Computed values

According to PBEsol, Be2RuPt in P4/mmm has a unit-cell parameter a of 2.772 Å, a lattice parameter c of 5.619 Å, a mass density of 12.08 g/cm³, an average nearest-neighbor distance of 2.398 Å, a minimum distance from Be to its nearest neighbors of 2.384 Å and a maximum first-shell Be–neighbour separation r_max of 2.906 Å.
According to r2SCAN, B6N5P in Cm has a unit-cell parameter a of 9.991 Å, a b lattice parameter of 2.656 Å, a lattice parameter c of 6.421 Å, a mass density of 3.367 g/cm³, an average nearest-neighbor distance of 1.598 Å and a cell angle beta (conventional cell) of 106.2 degrees.